DFT results

r2SCAN on HSE06 geometries predicts that a Ga atom occupying an Al lattice site complexed with a La atom occupying an Al lattice site (Ga_Al–La_Al) in α-Al2O3 (charge +1, spin 1/2, about C1 symmetry, nucleus: O with 2 Al at 1.89 to 1.94 Å, 1 Ga at 1.94 Å, 1 O at 2.13 Å and 1 La at 2.22 Å, 2.13 Å from the atom with the most spin) has a ¹⁷O quadrupole coupling constant of -3.89 MHz and a net spin within the atom's Voronoi cell of 0.304 electrons.
optB88-vdW//rev-vdW-DF2 predicts that the reaction Co(CO)3(NO)* → Co(CO)2(NO)* + CO* on Si-terminated CoSi2(111) precovered with 3.6 CO per nm² (1.12 nm² cell) (remark: the same calculation in rev-vdW-DF2 missed its lab check on clean surfaces' barriers; it binds differently on the clean surface; the clean surface's value is doubtful) has a transition-state destabilisation relative to the clean surface, both energies referenced to the gas (positive = less stable) of -0.29 eV.